Ni(tmeda)Cl₂ + AlH₂ → Ni(tmeda)Cl + AlH₂Cl with each species adsorbed on Al/Ni-terminated NiAl(110), tmeda: tetramethylethylenediamine by rev-vdW-DF2 (remark: the saddle is only one stage's, and another may be higher; DFT didn't follow the whole path) => length of the breaking Ni-Cl bond in the transition state 2.38 Å, Cl–Al distance in the transition state, forming bond 2.82 Å, magnitude of the TS imaginary frequency with the slab atoms held fixed 51 cm-1, net Bader charge of the adsorbate at the transition state -0.39 e, zero-point energy correction to the forward activation energy 0.01 eV